DFT results

With HSE06-D3(BJ)//r²SCAN+rVV10, we obtain for the reaction GaCH3(g) + H* → GaH(CH3)* (insertion in a surface bond) at a surface P atom on H-passivated In0.5Ga0.5P(001) with a 2×2 reconstruction (one hydrogen bonded to each dimer, in-plane cell area 1.28 nm²) (remark: not checked against measurements; one random arrangement of the alloy) an activation energy with respect to the adsorbed reactant of 0.63 eV, an apparent barrier referenced to separated reactants of -0.28 eV and a reverse barrier height Eb,rev of 1.39 eV.